Within rev-vdW-DF2, WMoTe4 [Cc] is found to have a density of 8.549 g/cm^3, an average nearest-neighbor distance ⟨dNN⟩ of 2.732 Å, an a-axis lattice constant of 14.71 Å, a b of 7.083 Å, a c of 6.135 Å and a lattice parameter β (conventional cell) of 106.1 degrees.